Computed values

We ran GGA-PBEsol on the band of the symmetric C-H stretch of CH3 bonded to C (one mode per cell) at the reacting site after the step N-H* + Ru(EtCp)(dmpd) → N-Ru(EtCp)* + Hdmpd (dmpd = 2,4-dimethylpentadienyl) on NH2/NH-terminated β-Si3N4(0001) (6.0 NH2 nm⁻², 6.0 NH nm⁻²) (cell area 1.5 nm²) (remark: the product may have lower forms) and found that its average interatomic distance in the bonds that stretch is 1.103 angstrom.
We ran rev-vdW-DF2 on the band of the C-C stretch of CH bonded to two C and Hf (the lower in wavenumber of 2 such; 2 modes per cell) at the reacting site before the step O-Hf(C5H5)2Cl* + H2O → O-Hf(C5H5)2(OH)* + HCl (earlier: HfCp2Cl2 binds at O-H and loses Cl as HCl) on α-cristobalite SiO2(101) with 4.9 single silanols per nm² (1.6 nm² cell) and found that its average interatomic distance in the bonds that stretch is 1.421 angstrom.